In₄Hf₂SnO₁₂ in P1 by MVS -> mean electron effective mass 0.31 electron masses
Hf2ZrS4Se2 in Cm by HISS+SOC (remark: doubtful) -> mean electron effective mass 0.58 electron masses
Pd₃Zn₂O₈ in C2/m by r2SCAN meta-GGA (remark: doubtful) -> mean electron effective mass 1.10 electron masses
YBr₃ in R3̄, nanosheet, 4 layers by r2SCAN+D3(BJ)-ATM -> mean electron effective mass 1.26 electron masses
RbBaHgBi in F4̄3m by MS-PBEl -> mean electron effective mass 0.18 electron masses
GaAl₅P₃Sb₃ in Pmm2 by r2SCAN meta-GGA -> mean electron effective mass 0.34 electron masses
ZnSe in R3̄m by r2SCAN+D3(BJ) -> mean electron effective mass 0.22 electron masses [measured: ZnSe (F-43m): electron mass 0.134 m_e (conduction band edge)]
Al₆AsP₅ in R3 by r2SCAN meta-GGA -> mean electron effective mass 0.32 electron masses
MgZnSe2 in Pmc21 by MS0 -> mean electron effective mass 0.18 electron masses
CrAlF₆ in R3̄ by HLE16 -> mean electron effective mass 3.01 electron masses
KPbBr3 in Cmcm by r2SCAN meta-GGA -> mean electron effective mass 0.50 electron masses
Sr₂SnI₆ in C2/m, nanosheet, 1 layer by HISS+SOC -> mean electron effective mass 0.49 electron masses